Task: estimate the r2SCAN meta-GGA result for Al3Cr4TiO12 (space group R3).
Answer: formation enthalpy -2.82 eV per atom

Q: What does HSE06+D3 give for W4(N2H)(N3)23 (space group P1)?
A: The total magnetic moment per atom is 0.00 μB per atom.